Task: estimate the r2SCAN meta-GGA result for TaSbO5(010) surface in P2_1/c.
Answer: surface formation energy 1.26 J m⁻²

Q: What does r2SCAN meta-GGA give for NaNb3N4(01-13) surface in P-3m1?
A: The work function φ is 3.39 eV.